Computed values

r2SCAN gives Ca$_2$HfZrGe$_2$O$_{10}$ (No. 2) (remark: doubtful: the cell and its end members may not have kept one structure) an E$_{mix}$ (ref. CaHfGeO$_5$ and CaZrGeO$_5$, both C2/c) of -2.217 meV/atom.